Calculated properties

According to r2SCAN+rVV10, CsIr2Sb2 (space group I4/mmm) has a calculated density of 9.22 g/cm3, a cohesive energy (E_coh) of 4.64 eV/atom and a Fermi-level density of states of 0.286 per eV per atom. At the r2SCAN+rVV10 level, K3(N3)S (space group Pnma) shows a calculated density of 1.66 g/cm3, an energy relative to the most stable decomposition products of 104 meV atom⁻¹ and a cohesive energy (E_coh) of 3.47 eV/atom.